Q: What does r2SCAN give for tetragonal Ba4Zn2O (I4/mmm, tetragonal)?
A: The bulk modulus is 26 GPa.

Task: estimate the r2SCAN result for KTaAs2 (R-3m).
Answer: bulk modulus 56 GPa

Q: What does r2SCAN give for trigonal ScZrTe2 (P-3m1, trigonal)?
A: The bulk modulus is 78 GPa.

Q: What does r2SCAN give for rhombohedral LiTlBa2Mg4W2O8(PO4)4 (R3, rhombohedral)?
A: The bulk modulus is 59 GPa.

Q: What does r2SCAN+rVV10 give for CrSn4O11 (P-1)?
A: The bulk modulus is 71 GPa.

Q: What does r2SCAN give for rhombohedral Pb3CuRu4O14 (R-3m, rhombohedral)?
A: The bulk modulus is 154 GPa.

Task: estimate the r2SCAN+U result for cubic PbCu3O4 (Pm-3n, cubic).
Answer: bulk modulus 142 GPa

Task: estimate the r2SCAN result for Fe26Pt3 (R-3m).
Answer: bulk modulus 185 GPa

Q: What does r2SCAN+rVV10 give for BaLaSb (I4/mmm)?
A: The bulk modulus is 35 GPa.

Q: What does r2SCAN give for cubic Co2ZrAl (Fm-3m, cubic)?
A: The bulk modulus is 150 GPa.

Q: What does r2SCAN give for monoclinic Na10TaGaP6 (P21, monoclinic)?
A: The bulk modulus is 33 GPa.

Q: What does r2SCAN+U give for rhombohedral LaBiMgGeO6 (R3, rhombohedral)?
A: The bulk modulus is 142 GPa.